Calculated properties

Q: What does PBEsol give for In7P2As3Sb2 (space group #160)?
A: The G_Hill is 23.98 GPa, the VRH-averaged elastic modulus E is 62.54 GPa, the elastic modulus C11 is 88.68 GPa, the elastic modulus C12 is 38.43 GPa, the elastic modulus C13 is 31.35 GPa and the elastic modulus C33 is 99.21 GPa.

Q: What does HSE06 give for NbIrCoAl (space group #216)?
A: The G_Hill is 103.9 GPa, the VRH-averaged elastic modulus E is 269.9 GPa, the elastic modulus C11 is 307.9 GPa, the elastic modulus C12 is 180.9 GPa, the elastic modulus C44 is 144.6 GPa and the largest local magnetic moment (spin contribution) is 1.868 μB.

Task: estimate the EAM (force field) result for Zr4NiCu (space group #65).
Answer: G_Hill 40.62 GPa, VRH-averaged elastic modulus E 108.6 GPa, ν (Hill average) 0.337, longitudinal sound speed in the polycrystalline material 4.729 km s⁻¹, v_t (polycrystal) 2.344 km s⁻¹ and Θ_D (elastic) 297.6 K

Task: estimate the PBEsol result for Ge6S2SeTe3 (space group C2/m).
Answer: G_Hill 43.73 GPa, VRH-averaged elastic modulus E 106.3 GPa, ν (Hill average) 0.215, longitudinal sound speed in the polycrystalline material 4.530 km s⁻¹, v_t (polycrystal) 2.729 km s⁻¹ and Θ_D (elastic) 317.5 K

Task: estimate the PET-OMAD-S (machine-learned potential) result for Sc2YAlO6 (space group R-3).
Answer: G_Hill 84.07 GPa, VRH-averaged elastic modulus E 213.1 GPa, elastic modulus C11 340.3 GPa, elastic modulus C12 129.3 GPa, elastic modulus C13 64.17 GPa and elastic modulus C33 226.1 GPa

Q: What does SevenNet-0+D3(BJ) (machine-learned potential) give for Bi2Sb2S2TeSe3 (space group Cm)?
A: The G_Hill is 12.09 GPa, the VRH-averaged elastic modulus E is 32.66 GPa, the highest zone-center phonon frequency of the computed cell is 221.4 cm⁻¹, the alloy formation enthalpy from the Cm parent compounds BiSbSTe2 and BiSbSSe2 is -6.650 meV/atom and the ν (Hill average) is 0.351.

Task: estimate the PBEsol result for K4CuP2S8 (space group P-1).
Answer: G_Hill 7.59 GPa, VRH-averaged elastic modulus E 19.46 GPa, largest local magnetic moment (spin contribution) 0.340 μB, ν (Hill average) 0.281, longitudinal sound speed in the polycrystalline material 3.261 km s⁻¹ and v_t (polycrystal) 1.800 km s⁻¹

Task: estimate the EAM (force field) result for MgAuPd2 (space group #123).
Answer: G_Hill 31.01 GPa, VRH-averaged elastic modulus E 86.44 GPa, elastic modulus C11 158.0 GPa, elastic modulus C12 111.8 GPa, elastic modulus C13 132.7 GPa and elastic modulus C33 158.9 GPa

Task: estimate the PBEsol result for chalcopyrite CdSnSb2.
Answer: G_Hill 18.63 GPa, VRH-averaged elastic modulus E 48.83 GPa, elastic modulus C11 59.22 GPa, elastic modulus C12 35.05 GPa, elastic modulus C13 34.85 GPa and elastic modulus C33 59.21 GPa

Q: What does PET-MAD-S 1.6 (machine-learned potential) give for RbBa2TlI6 (space group #146)?
A: The G_Hill is 2.49 GPa, the VRH-averaged elastic modulus E is 6.97 GPa, the elastic modulus C11 is 16.46 GPa, the elastic modulus C12 is 12.73 GPa, the elastic modulus C13 is 9.64 GPa and the elastic modulus C33 is 12.00 GPa.

Task: estimate the PET-OMat-S+D3(BJ) (machine-learned potential) result for palladium(IV) oxide (space group #186).
Answer: G_Hill 41.11 GPa, VRH-averaged elastic modulus E 103.7 GPa, elastic modulus C11 286.8 GPa, elastic modulus C12 82.12 GPa, elastic modulus C13 26.32 GPa and elastic modulus C33 48.05 GPa

Task: estimate the PET-OMat-S (machine-learned potential) result for Ta5Mo3 (space group Pmm2).
Answer: G_Hill 59.52 GPa, VRH-averaged elastic modulus E 163.2 GPa, ν (Hill average) 0.371, longitudinal sound speed in the polycrystalline material 4.497 km s⁻¹, v_t (polycrystal) 2.035 km s⁻¹ and Θ_D (elastic) 264.5 K